Simulation summary

- amorphous B46H27N27 (ρ = 2.744 g/cm³): r2SCAN+rVV10 (remark: a learned potential made the glass; the glass is under strong stress) average Born effective charge of B 1.17 e, average Born effective charge of H 0.06 e, average Born effective charge of N -2.04 e